Calculated properties

Formula; Space group; Functional; K0 [GPa]
Cd4TeSe2S; Cm; Stillinger-Weber (force field); 52